We ran DFT-r2SCAN on AlNaSi (No. 129) and found that its density of states within about 0.4 eV of the Fermi level is 0.107 states/eV per atom.
We ran PBE+D3(BJ) on a neutral C antisite on the Ge site in CGeSi2 (No. 115) (32-site supercell) and found that its density of states within about 0.4 eV of the Fermi level is 0.164 states/eV per atom.
We ran DFT-PBEsol on a Sr substitutional on La in InLaPd2 (No. 194) (substitution level 1/8) and found that its density of states within about 0.4 eV of the Fermi level is 0.520 states/eV per atom.
When a Li substitutional on Cu (next to 9 Cu and 3 Ni) in AgCu2Ni (No. 11) (25% Li-doped) is calculated with DFT-PBEsol, the density of states within about 0.4 eV of the Fermi level is 0.573 states/eV per atom.
We ran DFT-PBE on a neutral Nb vacancy (next to 6 P) in AsNb3P3Ta (No. 25) (32-site supercell) and found that its density of states within about 0.4 eV of the Fermi level is 0.418 states/eV per atom.
We ran rSCAN on CNNbW (No. 51) and found that its density of states within about 0.4 eV of the Fermi level is 0.217 states/eV per atom.
We ran DFT-r2SCAN on neutral O at an interstitial site in alpha-Si2W (27-atom simulation cell, +1% equibiaxial strain parallel to (001)) and found that its density of states within about 0.4 eV of the Fermi level is 0.160 states/eV per atom.
When SiTi (No. 65) is calculated with RPBE, the density of states within about 0.4 eV of the Fermi level is 0.603 states/eV per atom.
When a neutral In vacancy (next to 6 In and 6 Ti) in InNTiZr (No. 187) (32-site supercell) is calculated with DFT-PBE, the density of states within about 0.4 eV of the Fermi level is 0.576 states/eV per atom.
When C3HfNbTa (No. 107) is calculated with DFT-PBEsol, the density of states within about 0.4 eV of the Fermi level is 0.317 states/eV per atom.
We ran DFT (LDA) on a Cu substitutional on Co in orthorhombic CoTe2 (substitution level 1/8) and found that its density of states within about 0.4 eV of the Fermi level is 0.699 states/eV per atom, its net spin moment of the cell is 0.000 μB and its largest spin moment on one atom is 0.000 μB.
When a neutral Y vacancy in C15 Al2Y (24-site supercell) is calculated with DFT-r2SCAN, the density of states within about 0.4 eV of the Fermi level is 0.423 states/eV per atom.